Calculated properties

non-crystalline SiO2 with 4.1 surface OH groups per square nanometer, reaction [C5H9O2]* + MoCl5 → Cl* + [C5H9O2]MoCl4 at a full inhibitor layer of pivalic acid (bound by tBuCOOH + OH* → C5H9O2* + H2O; 2.8 per nm²), less one molecule per cell,, lateral cell area 1.45 nm², under 10 Pa of gas | transition-state theory on optB88-vdW//r2SCAN+rVV10 (remark: not checked against measurements; a higher saddle may lie on the way; an unconfirmed saddle; one patch of a glass that a learned potential made; the slab has a lower form; with estimated vibrations) | log10 of the net rate per site in s⁻¹, ignoring competing reactions (250 °C) -11.6 | log10 of the net rate per site in s⁻¹, ignoring competing reactions (400 °C) -9.2 | log10 of the net rate per site in s⁻¹, ignoring competing reactions (550 °C) -7.5